Calculated properties

hydroxylated bixbyite Y2O3(111), with 3.1 bridging OH per nm², etch step *Y + *OH + HF(g) + HF(g) → *Y-F + HF(g) + H2O(g) (HF turning OH into H2O, with a second HF as the proton's relay), 1.94 nm² cell / r2SCAN+rVV10 / product-state length of the new Y-F bond: 2.35 angstrom